First-principles data

Q: What does HSE06+D3(BJ) give for Vac_S× (next to 2 Pt and 1 V) in PtS₄V (space group C2/m) (36-site supercell)?
A: The electronic DOS in a window of about ±0.4 eV centered on the Fermi energy is 0.073 states/eV per atom, the spin polarization P close to the Fermi level is 25.49 %, the net spin magnetisation per cell is 6.004 μB and the largest local magnetic moment (spin contribution) is 1.471 μB.

Task: estimate the BEEF-vdW result for the (110) face of Ni₃Si₄Ti₂ (space group Cmce) (4.7 Å thick film) (remark: doubtful: it includes the strain energy of another functional's geometry).
Answer: surface energy γ 1.90 J m-2

Task: estimate the HSEsol result for the (11-20) face of CuH₆IrK₂ (space group P-3m1) (5.6 Å thick film).
Answer: computed smallest direct gap 3.380 eV

Task: estimate the AM05 result for Pb₇Se₄Te₃ (space group Immm).
Answer: computed largest gap near E_F 0.516 eV and computed highest occupied to lowest unoccupied eigenvalue gap 0.516 eV

Q: What does DFT-LDA give for Al_Mg× in a sheet of Al₂Mg₂S₂Se₃ (36-site supercell)?
A: The computed largest gap near E_F is 1.431 eV and the computed highest occupied to lowest unoccupied eigenvalue gap is 0.000 eV.

Q: What does r2SCAN+rVV10 give for Ca3PbMo2O10 (space group Pmm2) (remark: doubtful: two programs disagree under rev-vdW-DF2)?
A: The c-axis length is 7.954 Å.

Task: estimate the PET-OMat-S (machine-learned potential) result for the (100) face of HN₂P (space group P2₁2₁2₁) (7.0 Å thick film).
Answer: surface energy γ 1.85 J m-2

Q: What does r2SCAN+SOC give for the (100) face of MgMo₂Si₂ (space group P4/mbm) (9.9 Å thick film)?
A: The work function is 4.28 eV.

Task: estimate the PET-OMat-S (machine-learned potential) result for Vac_V× in N₂V₃ (space group R-3c) (supercell size: 40 atoms, chemical potential limit: V-rich).
Answer: ΔE_f 2.31 eV

Task: estimate the HISS result for a (001)-oriented film of HfRh₃Zr₂ (film thickness ~15 Å, plane indexed on the ordered lattice, Ir replacing the outermost Rh atoms).
Answer: electronic DOS in a window of about ±0.2 eV centered on the Fermi energy 0.265 states/eV per atom

Task: estimate the r²SCAN result for As substituting for O in ZnO2 (space group Pa-3) (1 in 32).
Answer: lattice parameter along the a axis 4.929 Å, d_avg (doped site to nearest atom) 1.801 Å and volume change per atom 3.505 %

Task: estimate the SOGGA result for Al₂Co₈Mn₄SiSn (space group C2/m).
Answer: computed electronic band gap 0.00 eV